Computed values

(11-20) trigonal La3P2S surface (space group P-3m1, #164), 10.5 Å slab / PBEsol / surface energy: 1.26 J/m2
(001) triclinic KGeTe3 surface (space group P-1, #2), 19.6 Å slab / PET-OMat-S (machine-learned potential) / surface energy: 0.16 J/m2
TiNi2Cu (space group Pmmn), (100) surface, 4.2 Å film / r²SCAN+rVV10 / surface energy: 2.37 J/m2
(100) tetragonal SnGaAu2La surface (space group P4/nmm, #129), 4.5 Å slab / r²SCAN+SOC / surface energy: 0.96 J/m2
(101) tetragonal Al2Rh3Fe surface (space group P4/mmm, #123), 5.6 Å slab / HSE06 (remark: doubtful: it includes the strain energy of another functional's geometry) / surface energy: 2.50 J/m2
(100) tetragonal La2Sb surface (space group I4/mmm, #139), 9.1 Å slab / PBEsol / surface energy: 0.91 J/m2
Mn2Fe (space group C2/m), (100) surface, 13.0 Å film / PBEsol (remark: doubtful) / surface energy: 3.66 J/m2
(101) tetragonal Au2CaSr2 surface (space group P4/mbm, #127), 11.8 Å slab / HSE06 (remark: doubtful: it includes the strain energy of another functional's geometry) / surface energy: 0.64 J/m2
Sc4BBrCl4 (space group C2/m), (010) surface, 5.3 Å film / PET-OMAD-S (machine-learned potential) / surface energy: 0.97 J/m2
(110) orthorhombic HgAg2GeS2Te2 surface (space group Fmm2, #42), 15.0 Å slab / PBEsol / surface energy: 0.24 J/m2
(001) orthorhombic ZnIr6Ti5 surface (space group Immm, #71), 6.2 Å slab / LDA (remark: doubtful: it includes the strain energy of another functional's geometry) / surface energy: 3.14 J/m2
CoPtPdNi (space group I-4m2), (100) surface, 3.8 Å film / SOGGA (remark: doubtful: it includes the strain energy of another functional's geometry) / surface energy: 2.41 J/m2